AM05 predicts that a (10-10)-oriented Ti6Ga2As surface [P-62m] (t_film = 6.0 Å) has an average DOS within approximately ±0.2 eV of the Fermi level of 1.689 states/eV per atom.

HSEsol gives a (10-10)-oriented TiNi2Si6 surface [P-3m1] (t_film = 9.6 Å) an average DOS within approximately ±0.2 eV of the Fermi level of 0.266 states/eV per atom.

hybrid DFT (HSE06) gives a (100)-oriented Au4AgSn surface [C2/m] (t_film = 9.6 Å) (remark: doubtful) an average DOS within approximately ±0.2 eV of the Fermi level of 0.241 states/eV per atom.

r2SCAN+rVV10 predicts that a (101)-oriented delta′-dititanium nitride surface (t_film = 7.4 Å) has an average DOS within approximately ±0.2 eV of the Fermi level of 0.830 states/eV per atom.

HSE12s predicts that a (110)-oriented LiCu2Si surface [Fm-3m] (t_film = 8.0 Å) has an average DOS within approximately ±0.2 eV of the Fermi level of 0.261 states/eV per atom.

DFT (r2SCAN) predicts that a (10-10)-oriented PdNi2Au3Sn6 surface [P-3m1] (t_film = 3.6 Å) has an average DOS within approximately ±0.2 eV of the Fermi level of 0.587 states/eV per atom.

HSE12s gives TaNiB [Cmcm] an average DOS within approximately ±0.2 eV of the Fermi level of 0.228 states/eV per atom.

DFT (r2SCAN) gives a (010) surface slab of TiCoNi2Al2 (film thickness ~12 Å, plane indexed on the ordered lattice, Cu replacing the outermost Al atoms) an average DOS within approximately ±0.2 eV of the Fermi level of 0.638 states/eV per atom.